DFT results

## CrRuRh4 [C2/m]
r2SCAN results
volume magnetization μ0M: 0.15 T
degree of spin polarisation at the Fermi energy: 23 %

## monoclinic ZrCu2SeS2 [No. 12]
r2SCAN results
elastic modulus c44: 15.4 GPa
elastic modulus c55: 23.2 GPa
elastic modulus c66: 20.4 GPa
elastic modulus c15: 20.0 GPa
elastic modulus c25: 10.3 GPa
elastic modulus c35: 11.8 GPa

## VAs2O7 [P21]
r2SCAN+U results
Bader volume averaged over V sites: 6.8 Å³
Bader volume averaged over As sites: 7.7 Å³
Bader volume averaged over O sites: 15.8 Å³

## orthorhombic CrCs2Br2Cl2 [No. 64]
HSE06 results
calculated direct gap Eg^dir: 3.22 eV

## monoclinic RuK2Br4Cl2 [No. 12]
r2SCAN+rVV10 results
largest spin magnetic moment in an atom-centered sphere: 1.33 Bohr magnetons

## KNaLiBr3 [P21/m]
r2SCAN+rVV10 results
V/N: 29 Å^3/atom

## cubic PdMgLa4 [No. 216]
r2SCAN results
remark: metallic, and in good metals electrons carry most of the heat
ratio of bulk to shear moduli (K/G): 2.34
longitudinal sound velocity: 3.26 km s⁻¹
transverse acoustic velocity: 1.70 km s⁻¹
Debye velocity: 1.90 km s⁻¹
TD: 178 K
lower limit of lattice thermal conductivity: 0.37 W/(m K)

## orthorhombic Co5YbP3 [No. 62]
r2SCAN results
DOS at the Fermi level: 0.58 per eV per atom

## Y4GeAs2S [P2/m]
r2SCAN results
Re(ε) at 633 nm: 6.8
ε″(633 nm): 9.0

## Tl2HgCl4 [Pbam]
r2SCAN+rVV10 results
energy above the ground-state hull: 22 meV per atom
crystal binding energy relative to isolated atoms: 2.59 eV per atom
theoretical density: 6.20 g cm⁻³
spin-orbit-corrected formation energy per atom: -1.001 eV per atom

## tetragonal FeMnTi6 [No. 139]
r2SCAN results
calculated band gap Eg: 0.0 eV

## monoclinic ZrCrAgS4 [No. 10]
r2SCAN results
principal EFG component Vzz at the Ag site: -3.10 ×10²¹ V/m²
asymmetry parameter of the electric field gradient at Ag: 0.09
principal EFG component Vzz at the Cr site: 1.12 ×10²¹ V/m²
asymmetry parameter of the electric field gradient at Cr: 0.60
abs(CQ) for Cr: 4.07 MHz
frequency of the uppermost Cr NQR line: 2.15 MHz

## SrPdAlGe2 [I-4m2]
r2SCAN results
calculated band gap Eg: 0.0 eV

## tetragonal Co2ZrSc2 [No. 127]
r2SCAN results
largest spin magnetic moment in an atom-centered sphere: 1.02 Bohr magnetons
energy of the lowest competing magnetic order relative to the lowest altermagnetic order: -29 meV per magnetic atom

## MAX-phase InZr2N
r2SCAN results
2p orbital population per N atom (occupied states): 4.0
band center ε_2p − EF of occupied N states: -5.41 eV

## V2Si [Pnma]
r2SCAN results
V/N: 13 Å^3/atom